DFT results

Formula	Symmetry	Case	Method	Calculated energy gap [eV]
orthorhombic Mg₆Pd₂AlGa	#25	+1% strain along [010], no Poisson relaxation	GGA-PBEsol	0.00
orthorhombic Ti₃Se	#63	-	HISS	0.00
tetragonal GdLi₂Au₃	#123	-	HSEsol	0.00
trigonal Y₉In₃O₂	#164	applied [11-20]–[1-100] shear of +3.6%	GGA-PBEsol	0.00
tetragonal Ca₂MoSeO₈	#82	-	GGA-PBEsol	3.78
InAlO3	R3c	-	DD-r2SCANH	5.38
rhombohedral Bi₃S₄	#166	under biaxial strain of -0.8% in the (0001) plane	vdW-DF-cx	0.00
monoclinic Al₂Ga₂N₂PAs	#6	-	TM	0.00
triclinic C₁₈H₂₂Al₂O₄Se₂	#2	at 1 gigapascals	DD-r2SCANH	6.33
triclinic C₇H₈O₂Te	#2	-0.75% [010] uniaxial strain	r2SCAN+rVV10	2.15
CsRbAg6Te4	C2/m	-0.8% uniaxial strain along [001]	r2SCAN meta-GGA	2.03
tetrataenite (NiFe)	-	applied [001]–[110] shear of +4.5%	HSE06 hybrid DFT	0.00